First-principles data

Zn5AgCu2Mg2 [P4/mbm, #127]; r²SCAN; computed energy band gap 0.00 eV